With r²SCAN + spin-orbit coupling, we obtain for holes in Ba2OTe (space group P4/nmm) a 900 K Seebeck coefficient when doped to 1e+18 carriers per cubic centimeter of 732 uV/K, a 900 K Seebeck coefficient when doped to 1e+19 carriers per cubic centimeter of 534 uV/K, a 900 K Seebeck coefficient when doped to 1e+20 carriers per cubic centimeter of 338 uV/K and a 900 K Seebeck coefficient when doped to 1e+21 carriers per cubic centimeter of 158 uV/K. Calculations on electrons in IGZO (ZnInGaO4) (space group Cmcm) with r²SCAN + spin-orbit coupling yield a 600 K Seebeck coefficient when doped to 1e+18 carriers per cubic centimeter of -390 uV/K, a 600 K Seebeck coefficient when doped to 1e+19 carriers per cubic centimeter of -201 uV/K and a 600 K Seebeck coefficient when doped to 1e+20 carriers per cubic centimeter of -65 uV/K. With r²SCAN+rVV10, we obtain for Sr3B2Se6 (space group C2/c) a mean force-constant self-term for Sr of 65 N/m, a mean force-constant self-term for B of 241 N/m and a mean force-constant self-term for Se of 133 N/m. With PBEsol + spin-orbit coupling, we obtain for MgNi2Sb (space group Fm-3m) a phonon energy ħω below which 50% of the resistivity ρ(77 K) arises of 8.2 meV. Calculations on electrons in NiSi3P4 (space group I-42m) with r²SCAN + spin-orbit coupling (remark: The undoped crystal's own electrons and holes change the coefficient by 10 μV/K or more up to 10¹⁹ per cm³ at 600 K and up to 10²⁰ at 900 K, and the second set's often at heavier doping and lower temperature too. Those values hang on the gap, and on giving electrons and holes the same relaxation time. r2SCAN usually makes a gap too narrow. HSE06 gives these bands a gap of 0.90 eV) yield a peak relaxation-time-normalized power factor at room temperature with S at least 100 μV K⁻¹ in absolute value of 14 ×10¹⁰ W/(m K² s). With r²SCAN+rVV10, we obtain for Sn2Sb2Te5 (space group P-3m1) a square root of the c-axis mean-square displacement (MSD) of Sn at 298 K of 0.128 Å, a square root of the mean-square displacement (MSD) of Sn along an axis normal to c at 298 K of 0.114 Å, a square root of the c-axis mean-square displacement (MSD) of Sb at 298 K of 0.138 Å, a square root of the mean-square displacement (MSD) of Sb along an axis normal to c at 298 K of 0.121 Å, a square root of the c-axis mean-square displacement (MSD) of Te at 298 K of 0.111 Å and a square root of the mean-square displacement (MSD) of Te along an axis normal to c at 298 K of 0.100 Å. Calculations on BaInAlF6 (space group P3m1) with r2SCAN yield an electron Fröhlich coupling constant of 6.43, a valence-band Fröhlich constant of 9.49 and a ⟨ħω_LO⟩ of 36 meV. Calculations on calcium dicarbide-III with r2SCAN yield a square root of the a-axis mean-square displacement of Ca at 298 K of 0.102 Å, an RMS atomic displacement (Ca, b axis, 298 K) of 0.105 Å, a square root of the c-axis mean-square displacement (MSD) of Ca at 298 K of 0.103 Å, a square root of the a-axis mean-square displacement of C at 298 K of 0.112 Å, an RMS atomic displacement (C, b axis, 298 K) of 0.140 Å and a square root of the c-axis mean-square displacement (MSD) of C at 298 K of 0.110 Å.